Simulation summary

non-crystalline In–Ga–Zn oxide with [In]:[Ga]:[Zn] = 3:2:1, O atom (neighbours Ga at 1.86 Å (which has 4 O), In at 2.24 Å (5 O), In at 2.26 Å (7 O), In at 2.32 Å (5 O)), defect-free, quenched sample 6, 1 eV broadening, energy scale calibrated to ZnO's measured peak by LAK with a full core hole on r2SCAN geometries (remark: such values missed their lab check; a learned potential made the glass) → photon energy at which the O K-edge absorption cross section first reaches 0.25 Mb 531.58 eV, O K-edge XAS centroid (528–548 eV) 538.55 eV, position of the 1st of 3 absorption peaks at the O K edge 533.2 eV, photon energy of O K-edge absorption peak 2 of 3 537.0 eV, oxygen K-edge NEXAFS peak position (3rd peak out of 3) 539.5 eV
Ga2O3 in the amorphous state, O atom (neighbours Ga at 1.91 Å (which has 5 O), Ga at 1.96 Å (4 O), Ga at 1.97 Å (5 O), Ga at 2.14 Å (4 O)), defect-free, quenched sample 5, 1 eV broadening, energy scale calibrated to ZnO's measured peak by r2SCAN with half a core hole (remark: such values missed their lab check; a learned potential made the glass) → photon energy at which the O K-edge absorption cross section first reaches 0.25 Mb 533.77 eV, O K-edge XAS centroid (528–548 eV) 539.18 eV, position of the 1st of 3 absorption peaks at the O K edge 536.9 eV, photon energy of O K-edge absorption peak 2 of 3 539.2 eV, oxygen K-edge NEXAFS peak position (3rd peak out of 3) 544.2 eV
non-crystalline In-Ga oxide of metal composition In:Ga = 1:5, O atom (neighbours Ga at 1.84 Å (which has 4 O), Ga at 1.89 Å (4 O), In at 2.20 Å (5 O); 2.44 Å from the defect) at an O vacancy (charge +2; the missing O was bonded to 3 Ga; nearest metals Ga at 2.1 Å, Ga at 2.6 Å, Ga at 2.7 Å, Ga at 3.1 Å and Ga at 3.4 Å), 1 eV broadening, energy scale calibrated to ZnO's measured peak by LAK with a full core hole on r2SCAN geometries (remark: such values missed their lab check; a learned potential made the glass; includes a lasting rearrangement of the glass) → photon energy at which the O K-edge absorption cross section first reaches 0.25 Mb 532.49 eV, O K-edge XAS centroid (528–548 eV) 538.40 eV, position of the 1st of 3 absorption peaks at the O K edge 533.9 eV, photon energy of O K-edge absorption peak 2 of 3 536.5 eV, oxygen K-edge NEXAFS peak position (3rd peak out of 3) 546.9 eV
non-crystalline In–Ga–Zn oxide with [In]:[Ga]:[Zn] = 2:1:3, O atom (neighbours In at 2.05 Å (which has 5 O), Zn at 2.16 Å (5 O), In at 2.28 Å (6 O), In at 2.29 Å (6 O)), defect-free, quenched sample 6, 1 eV broadening, energy scale calibrated to ZnO's measured peak by r2SCAN with a full core hole (remark: such values missed their lab check; a learned potential made the glass) → photon energy at which the O K-edge absorption cross section first reaches 0.25 Mb 531.13 eV, O K-edge XAS centroid (528–548 eV) 538.06 eV, position of the 1st of 2 absorption peaks at the O K edge 532.9 eV, photon energy of O K-edge absorption peak 2 of 2 539.9 eV
non-crystalline Ga-Zn oxide of metal composition Ga:Zn = 5:1, O atom (neighbours Ga at 1.85 Å (which has 4 O), Ga at 1.91 Å (5 O), Ga at 2.00 Å (5 O)), defect-free, quenched sample 4, 1 eV broadening, energy scale calibrated to ZnO's measured peak by r2SCAN with half a core hole (remark: such values missed their lab check; a learned potential made the glass) → photon energy at which the O K-edge absorption cross section first reaches 0.25 Mb 533.04 eV, O K-edge XAS centroid (528–548 eV) 539.26 eV, position of the 1st of 4 absorption peaks at the O K edge 535.1 eV, photon energy of O K-edge absorption peak 2 of 4 536.7 eV, oxygen K-edge NEXAFS peak position (3rd peak out of 4) 538.7 eV, E_peak (O K-edge XAS, peak 4 of 4) 541.5 eV
non-crystalline In-Ga oxide of metal composition In:Ga = 3:1, O atom (neighbours In at 2.10 Å (which has 4 O), In at 2.17 Å (4 O), In at 2.18 Å (6 O), In at 2.25 Å (7 O); 2.7 Å from the defect) at an O vacancy (charge 0; the missing O was bonded to 4 In; nearest metals In at 1.7 Å, In at 2.2 Å, In at 2.4 Å, In at 2.8 Å and In at 3.3 Å), 1 eV broadening, energy scale calibrated to ZnO's measured peak by r2SCAN with half a core hole (remark: such values missed their lab check; a learned potential made the glass; it may ionize in a larger cell) → photon energy at which the O K-edge absorption cross section first reaches 0.25 Mb 530.78 eV, O K-edge XAS centroid (528–548 eV) 538.29 eV, position of the 1st of 3 absorption peaks at the O K edge 533.6 eV, photon energy of O K-edge absorption peak 2 of 3 537.8 eV, oxygen K-edge NEXAFS peak position (3rd peak out of 3) 541.9 eV
non-crystalline In–Ga–Zn oxide with [In]:[Ga]:[Zn] = 2:1:2, O atom (neighbours Ga at 1.91 Å (which has 4 O), Zn at 2.02 Å (4 O), Zn at 2.15 Å (4 O), In at 2.18 Å (5 O); 2.38 Å from the defect) at an O vacancy (charge +2; the missing O was bonded to 1 In, 1 Ga and 2 Zn; nearest metals Ga at 2.1 Å, Zn at 2.4 Å, In at 2.6 Å, Zn at 2.8 Å and In at 3.1 Å), 1 eV broadening, energy scale calibrated to ZnO's measured peak by r2SCAN with half a core hole (remark: such values missed their lab check; a learned potential made the glass; includes a lasting rearrangement of the glass) → photon energy at which the O K-edge absorption cross section first reaches 0.25 Mb 532.02 eV, O K-edge XAS centroid (528–548 eV) 538.72 eV, position of the 1st of 4 absorption peaks at the O K edge 534.5 eV, photon energy of O K-edge absorption peak 2 of 4 536.7 eV, oxygen K-edge NEXAFS peak position (3rd peak out of 4) 540.5 eV, E_peak (O K-edge XAS, peak 4 of 4) 546.4 eV
a-InGaZnO4 model prepared by cooling at 270 K/ps, O atom (neighbours Ga at 1.82 Å (which has 4 O), Ga at 1.94 Å (5 O), Zn at 1.99 Å (4 O)), defect-free, quenched sample 8, 1 eV broadening, energy scale calibrated to ZnO's measured peak by r2SCAN with a full core hole (remark: such values missed their lab check; a learned potential made the glass) → photon energy at which the O K-edge absorption cross section first reaches 0.25 Mb 531.93 eV, O K-edge XAS centroid (528–548 eV) 539.15 eV, position of the 1st of 4 absorption peaks at the O K edge 534.2 eV, photon energy of O K-edge absorption peak 2 of 4 536.6 eV, oxygen K-edge NEXAFS peak position (3rd peak out of 4) 539.1 eV, E_peak (O K-edge XAS, peak 4 of 4) 542.8 eV
non-crystalline In–Ga–Zn oxide with [In]:[Ga]:[Zn] = 1:3:2, O atom (neighbours Ga at 1.86 Å (which has 5 O), Ga at 1.86 Å (5 O), Ga at 2.05 Å (6 O)), defect-free, quenched sample 5, 1 eV broadening, energy scale calibrated to ZnO's measured peak by r2SCAN with half a core hole (remark: such values missed their lab check; a learned potential made the glass) → photon energy at which the O K-edge absorption cross section first reaches 0.25 Mb 532.12 eV, O K-edge XAS centroid (528–548 eV) 539.41 eV, position of the 1st of 2 absorption peaks at the O K edge 534.2 eV, photon energy of O K-edge absorption peak 2 of 2 540.6 eV
amorphous In-Ga oxide (In:Ga = 1:2), O atom (neighbours Ga at 1.81 Å (which has 4 O), In at 2.10 Å (6 O), In at 2.11 Å (6 O); 3.83 Å from the defect) at an O vacancy (charge +2; the missing O was bonded to 1 In and 2 Ga; nearest metals Ga at 1.8 Å, Ga at 2.2 Å, In at 2.7 Å, Ga at 3.5 Å and Ga at 3.5 Å), 1 eV broadening, energy scale calibrated to ZnO's measured peak by LAK with a full core hole on r2SCAN geometries (remark: such values missed their lab check; a learned potential made the glass; includes a lasting rearrangement of the glass) → photon energy at which the O K-edge absorption cross section first reaches 0.25 Mb 532.03 eV, O K-edge XAS centroid (528–548 eV) 538.47 eV, position of the 1st of 2 absorption peaks at the O K edge 534.0 eV, photon energy of O K-edge absorption peak 2 of 2 538.3 eV
In2O3 in the amorphous state, O atom (neighbours In at 2.17 Å (which has 6 O), In at 2.18 Å (6 O), In at 2.29 Å (6 O), In at 2.37 Å (6 O)), defect-free, quenched sample 5, 1 eV broadening, energy scale calibrated to ZnO's measured peak by r2SCAN with a full core hole (remark: such values missed their lab check; a learned potential made the glass) → photon energy at which the O K-edge absorption cross section first reaches 0.25 Mb 531.06 eV, O K-edge XAS centroid (528–548 eV) 538.07 eV, position of the 1st of 2 absorption peaks at the O K edge 532.9 eV, photon energy of O K-edge absorption peak 2 of 2 537.7 eV
non-crystalline In–Ga–Zn oxide with [In]:[Ga]:[Zn] = 5:1:6, O atom (of a hydroxyl; neighbours Zn at 1.98 Å (which has 4 O), Zn at 2.00 Å (4 O), In at 2.20 Å (5 O); H at 1.007 Å; 1.01 Å from the defect) at interstitial H (charge +1; as a hydroxyl; nearest metals Zn at 2.4 Å, Zn at 2.4 Å, In at 2.6 Å, Ga at 2.7 Å and In at 2.9 Å), 1 eV broadening, energy scale calibrated to ZnO's measured peak by r2SCAN with a full core hole (remark: such values missed their lab check; a learned potential made the glass) → photon energy at which the O K-edge absorption cross section first reaches 0.25 Mb 533.87 eV, O K-edge XAS centroid (528–548 eV) 539.61 eV, photon energy hν of the single maximum in the O K-edge photoabsorption cross-section 539.1 eV
non-crystalline Ga-Zn oxide of metal composition Ga:Zn = 2:1, O atom (of a hydroxyl; neighbours Ga at 1.89 Å (which has 4 O), Ga at 1.89 Å (4 O); H at 1.048 Å; 1.05 Å from the defect) at interstitial H (charge +1; as a hydroxyl; nearest metals Ga at 2.2 Å, Ga at 2.3 Å, Ga at 2.6 Å, Ga at 2.8 Å and Ga at 3.4 Å), 1 eV broadening, energy scale calibrated to ZnO's measured peak by LAK with a full core hole on r2SCAN geometries (remark: such values missed their lab check; a learned potential made the glass) → photon energy at which the O K-edge absorption cross section first reaches 0.25 Mb 533.84 eV, O K-edge XAS centroid (528–548 eV) 539.74 eV, position of the 1st of 2 absorption peaks at the O K edge 538.4 eV, photon energy of O K-edge absorption peak 2 of 2 540.0 eV
non-crystalline In-Zn oxide of metal composition In:Zn = 5:1, O atom (of a hydroxyl; neighbours Zn at 2.06 Å (which has 4 O), In at 2.23 Å (6 O), In at 2.28 Å (5 O); H at 0.982 Å; 0.98 Å from the defect) at interstitial H (charge +1; as a hydroxyl; nearest metals In at 2.4 Å, Zn at 2.5 Å, In at 2.6 Å, Zn at 2.9 Å and In at 3.2 Å), 1 eV broadening, energy scale calibrated to ZnO's measured peak by LAK with a full core hole on r2SCAN geometries (remark: such values missed their lab check; a learned potential made the glass) → photon energy at which the O K-edge absorption cross section first reaches 0.25 Mb 533.37 eV, O K-edge XAS centroid (528–548 eV) 539.35 eV, position of the 1st of 2 absorption peaks at the O K edge 536.1 eV, photon energy of O K-edge absorption peak 2 of 2 545.8 eV
non-crystalline In–Ga–Zn oxide with [In]:[Ga]:[Zn] = 1:3:6, O atom (neighbours Ga at 1.85 Å (which has 4 O), Zn at 1.93 Å (4 O), Zn at 2.03 Å (4 O)), defect-free, quenched sample 8, 1 eV broadening, energy scale calibrated to ZnO's measured peak by r2SCAN with half a core hole (remark: such values missed their lab check; a learned potential made the glass) → photon energy at which the O K-edge absorption cross section first reaches 0.25 Mb 531.95 eV, O K-edge XAS centroid (528–548 eV) 538.77 eV, position of the 1st of 3 absorption peaks at the O K edge 534.2 eV, photon energy of O K-edge absorption peak 2 of 3 536.5 eV, oxygen K-edge NEXAFS peak position (3rd peak out of 3) 546.8 eV
non-crystalline In-Zn oxide of metal composition In:Zn = 1:2, O atom (neighbours Zn at 2.00 Å (which has 4 O), In at 2.12 Å (5 O), In at 2.17 Å (5 O), In at 2.42 Å (6 O); 2.68 Å from the defect) at an O vacancy (charge +2; the missing O was bonded to 2 In and 2 Zn; nearest metals Zn at 2.2 Å, Zn at 2.7 Å, In at 2.8 Å, In at 3.0 Å and Zn at 3.1 Å), 1 eV broadening, energy scale calibrated to ZnO's measured peak by r2SCAN with half a core hole (remark: such values missed their lab check; a learned potential made the glass) → photon energy at which the O K-edge absorption cross section first reaches 0.25 Mb 530.89 eV, O K-edge XAS centroid (528–548 eV) 538.49 eV, position of the 1st of 3 absorption peaks at the O K edge 532.6 eV, photon energy of O K-edge absorption peak 2 of 3 535.3 eV, oxygen K-edge NEXAFS peak position (3rd peak out of 3) 540.3 eV
non-crystalline In-Zn oxide of metal composition In:Zn = 1:3, random O atom, defect-free by LAK with a full core hole on r2SCAN geometries (remark: such values missed their lab check; a learned potential made the glass) → ⟨E_onset⟩ of O K-edge XAS over the 22 sites bound to 1 In and 3 Zn (σ = 0.25 Mb, 1 eV smearing, energy scale set by the measured ZnO peak) 531.85 eV, mean O K-edge absorption onset over the 9 sites bonded to 4 Zn (cross-section threshold 0.25 Mb, 1 eV broadening, calibrated to the measured ZnO peak) 532.11 eV, O K-edge XAS centroid (528–548 eV, 1 eV broadening, calibrated to the measured ZnO peak, averaged over 56 sites) 538.44 eV, O K-edge XANES centroid energy (min. of 56 sites, range 528–548 eV, broadening 1 eV, calibrated to the expt. ZnO peak) 537.90 eV, normalized first moment of the O K-edge XAS over 528–548 eV (1 eV broadening, energy axis aligned to the experimental ZnO peak, highest of 56 sites) 539.04 eV, O K-edge centroid scatter (1σ, 56 sites) 0.23 eV
non-crystalline In–Ga–Zn oxide with [In]:[Ga]:[Zn] = 1:4:1, O atom (neighbours Ga at 1.90 Å (which has 4 O), Zn at 1.99 Å (5 O), Ga at 2.00 Å (3 O); 2.53 Å from the defect) at an O vacancy (charge 0; the missing O was bonded to 3 Ga; nearest metals Ga at 2.2 Å, Ga at 2.3 Å, Ga at 2.3 Å, Zn at 2.8 Å and Ga at 3.1 Å), 1 eV broadening, energy scale calibrated to ZnO's measured peak by r2SCAN with a full core hole (remark: such values missed their lab check; a learned potential made the glass; includes a lasting rearrangement of the glass) → photon energy at which the O K-edge absorption cross section first reaches 0.25 Mb 531.67 eV, O K-edge XAS centroid (528–548 eV) 538.42 eV, position of the 1st of 3 absorption peaks at the O K edge 533.3 eV, photon energy of O K-edge absorption peak 2 of 3 535.4 eV, oxygen K-edge NEXAFS peak position (3rd peak out of 3) 539.0 eV
non-crystalline In–Ga–Zn oxide with [In]:[Ga]:[Zn] = 3:1:2, O atom (neighbours Ga at 1.90 Å (which has 4 O), Zn at 1.98 Å (4 O), In at 2.13 Å (5 O); 1.72 Å from the defect) at an O vacancy (charge +2; the missing O was bonded to 3 In and 1 Ga; nearest metals Ga at 2.2 Å, In at 2.3 Å, In at 2.4 Å, In at 2.5 Å and Zn at 3.2 Å), 1 eV broadening, energy scale calibrated to ZnO's measured peak by r2SCAN with half a core hole (remark: such values missed their lab check; a learned potential made the glass) → photon energy at which the O K-edge absorption cross section first reaches 0.25 Mb 531.99 eV, O K-edge XAS centroid (528–548 eV) 538.32 eV, position of the 1st of 4 absorption peaks at the O K edge 535.1 eV, photon energy of O K-edge absorption peak 2 of 4 539.8 eV, oxygen K-edge NEXAFS peak position (3rd peak out of 4) 543.8 eV, E_peak (O K-edge XAS, peak 4 of 4) 546.0 eV
non-crystalline Ga-Zn oxide of metal composition Ga:Zn = 1:2, O atom (neighbours Zn at 1.94 Å (which has 3 O), Ga at 1.95 Å (4 O), Zn at 2.02 Å (4 O), Zn at 2.14 Å (5 O); 3.47 Å from the defect) at an O vacancy (charge +2; the missing O was bonded to 1 Ga and 3 Zn; nearest metals Zn at 2.3 Å, Zn at 2.4 Å, Zn at 2.7 Å, Ga at 3.0 Å and Ga at 3.5 Å), 1 eV broadening, energy scale calibrated to ZnO's measured peak by LAK with a full core hole on r2SCAN geometries (remark: such values missed their lab check; a learned potential made the glass) → photon energy at which the O K-edge absorption cross section first reaches 0.25 Mb 532.17 eV, O K-edge XAS centroid (528–548 eV) 538.57 eV, position of the 1st of 4 absorption peaks at the O K edge 533.7 eV, photon energy of O K-edge absorption peak 2 of 4 535.9 eV, oxygen K-edge NEXAFS peak position (3rd peak out of 4) 538.0 eV, E_peak (O K-edge XAS, peak 4 of 4) 545.9 eV
non-crystalline In-Ga oxide of metal composition In:Ga = 1:1, O atom (of a hydroxyl; neighbours Ga at 1.87 Å (which has 4 O), Ga at 1.88 Å (4 O); H at 1.014 Å; 1.01 Å from the defect) at interstitial H (charge +1; as a hydroxyl; nearest metals Ga at 2.3 Å, Ga at 2.4 Å, Ga at 2.7 Å, Ga at 2.8 Å and In at 2.9 Å), 1 eV broadening, energy scale calibrated to ZnO's measured peak by r2SCAN with half a core hole (remark: such values missed their lab check; a learned potential made the glass) → photon energy at which the O K-edge absorption cross section first reaches 0.25 Mb 534.60 eV, O K-edge XAS centroid (528–548 eV) 540.73 eV, position of the 1st of 2 absorption peaks at the O K edge 539.3 eV, photon energy of O K-edge absorption peak 2 of 2 541.7 eV
non-crystalline In–Ga–Zn oxide with [In]:[Ga]:[Zn] = 2:1:1, O atom (neighbours Ga at 1.81 Å (which has 4 O), Zn at 1.95 Å (4 O), In at 2.04 Å (5 O)), defect-free, quenched sample 5, 1 eV broadening, energy scale calibrated to ZnO's measured peak by LAK with a full core hole on r2SCAN geometries (remark: such values missed their lab check; a learned potential made the glass) → photon energy at which the O K-edge absorption cross section first reaches 0.25 Mb 531.54 eV, O K-edge XAS centroid (528–548 eV) 538.74 eV, position of the 1st of 4 absorption peaks at the O K edge 534.1 eV, photon energy of O K-edge absorption peak 2 of 4 536.0 eV, oxygen K-edge NEXAFS peak position (3rd peak out of 4) 539.0 eV, E_peak (O K-edge XAS, peak 4 of 4) 542.4 eV
non-crystalline In-Ga oxide of metal composition In:Ga = 2:1, O atom (neighbours In at 2.08 Å (which has 5 O), In at 2.18 Å (6 O), In at 2.18 Å (6 O), In at 2.25 Å (6 O)), defect-free, quenched sample 4, 1 eV broadening, energy scale calibrated to ZnO's measured peak by r2SCAN with a full core hole (remark: such values missed their lab check; a learned potential made the glass) → photon energy at which the O K-edge absorption cross section first reaches 0.25 Mb 532.23 eV, O K-edge XAS centroid (528–548 eV) 537.85 eV, position of the 1st of 2 absorption peaks at the O K edge 533.9 eV, photon energy of O K-edge absorption peak 2 of 2 537.3 eV
non-crystalline In–Ga–Zn oxide with [In]:[Ga]:[Zn] = 1:1:2, O atom (neighbours Ga at 1.85 Å (which has 4 O), Zn at 1.99 Å (3 O), Zn at 2.07 Å (3 O), Zn at 2.10 Å (4 O); 2.45 Å from the defect) at an O vacancy (charge 0; the missing O was bonded to 1 Ga and 3 Zn; nearest metals Ga at 1.4 Å, Zn at 1.7 Å, Zn at 1.7 Å, Zn at 2.3 Å and Zn at 3.3 Å), 1 eV broadening, energy scale calibrated to ZnO's measured peak by r2SCAN with a full core hole (remark: such values missed their lab check; a learned potential made the glass) → photon energy at which the O K-edge absorption cross section first reaches 0.25 Mb 532.07 eV, O K-edge XAS centroid (528–548 eV) 538.67 eV, photon energy hν of the single maximum in the O K-edge photoabsorption cross-section 534.8 eV
non-crystalline In–Ga–Zn oxide with [In]:[Ga]:[Zn] = 2:3:1, O atom (neighbours Ga at 1.81 Å (which has 4 O), Ga at 1.85 Å (3 O), In at 2.24 Å (6 O); 3.26 Å from the defect) at an O vacancy (charge 0; the missing O was bonded to 1 In and 2 Ga; nearest metals Ga at 1.7 Å, Ga at 1.8 Å, In at 2.6 Å, In at 3.2 Å and Zn at 3.5 Å), 1 eV broadening, energy scale calibrated to ZnO's measured peak by LAK with a full core hole on r2SCAN geometries (remark: such values missed their lab check; a learned potential made the glass) → photon energy at which the O K-edge absorption cross section first reaches 0.25 Mb 532.13 eV, O K-edge XAS centroid (528–548 eV) 538.65 eV, position of the 1st of 2 absorption peaks at the O K edge 534.1 eV, photon energy of O K-edge absorption peak 2 of 2 537.0 eV
non-crystalline Ga-Zn oxide of metal composition Ga:Zn = 1:1, O atom (neighbours Ga at 1.81 Å (which has 4 O), Zn at 1.91 Å (4 O), Zn at 1.91 Å (4 O)), defect-free, quenched sample 6, 1 eV broadening, energy scale calibrated to ZnO's measured peak by r2SCAN with half a core hole (remark: such values missed their lab check; a learned potential made the glass) → photon energy at which the O K-edge absorption cross section first reaches 0.25 Mb 532.23 eV, O K-edge XAS centroid (528–548 eV) 539.17 eV, position of the 1st of 4 absorption peaks at the O K edge 534.8 eV, photon energy of O K-edge absorption peak 2 of 4 536.8 eV, oxygen K-edge NEXAFS peak position (3rd peak out of 4) 538.7 eV, E_peak (O K-edge XAS, peak 4 of 4) 544.5 eV
non-crystalline In-Zn oxide of metal composition In:Zn = 1:5, O atom (neighbours Zn at 1.94 Å (which has 4 O), Zn at 1.94 Å (4 O), In at 2.06 Å (5 O)), defect-free, quenched sample 6, 1 eV broadening, energy scale calibrated to ZnO's measured peak by LAK with a full core hole on r2SCAN geometries (remark: such values missed their lab check; a learned potential made the glass) → photon energy at which the O K-edge absorption cross section first reaches 0.25 Mb 531.66 eV, O K-edge XAS centroid (528–548 eV) 538.16 eV, photon energy hν of the single maximum in the O K-edge photoabsorption cross-section 535.8 eV
non-crystalline In–Ga–Zn oxide with [In]:[Ga]:[Zn] = 4:2:3, mean spectrum of 8 random O atoms, defect-free, quenched sample 6, 1 eV broadening, energy scale calibrated to ZnO's measured peak by r2SCAN with a full core hole (remark: such values missed their lab check; a learned potential made the glass) → photon energy at which the O K-edge absorption cross section first reaches 0.25 Mb 531.81 eV, O K-edge XAS centroid (528–548 eV) 538.58 eV, position of the 1st of 2 absorption peaks at the O K edge 534.2 eV, photon energy of O K-edge absorption peak 2 of 2 537.8 eV
non-crystalline In–Ga–Zn oxide with [In]:[Ga]:[Zn] = 2:2:1, O atom (neighbours Ga at 1.91 Å (which has 5 O), Zn at 2.08 Å (4 O), In at 2.16 Å (6 O), In at 2.17 Å (6 O)), defect-free, quenched sample 7, 1 eV broadening, energy scale calibrated to ZnO's measured peak by r2SCAN with a full core hole (remark: such values missed their lab check; a learned potential made the glass) → photon energy at which the O K-edge absorption cross section first reaches 0.25 Mb 532.46 eV, O K-edge XAS centroid (528–548 eV) 538.48 eV, position of the 1st of 2 absorption peaks at the O K edge 534.8 eV, photon energy of O K-edge absorption peak 2 of 2 539.4 eV